Task: estimate the PBEsol ΔSCF on r2SCAN+rVV10 geometries result for a surface Hf atom (bonded to 6 O, and to F of the adsorbate; 1.1 Å below the adsorbate-free surface's top heavy atom) beside intact adsorbed HF on hydroxylated monoclinic HfO2(001), with 7.6 bridging OH per nm² (coverage 0.95 per nm²) (remark: its lab check passed, but had no case like this; at best metastable, as a reacted form is lower; less sure for a transition metal in a compound).
Answer: hafnium 4f7/2 core-electron binding energy shift (ΔCEBE) from the same level in the substrate 0.22 eV